Simulation summary

rVV10 gives H2Pb2SOI2 [Cm, #8] (remark: doubtful: the cell and its end members may not have kept one structure) an excess enthalpy over a mechanical mixture of C2/m HPbOI and C2/m HPbSI of 45.81 meV atom⁻¹.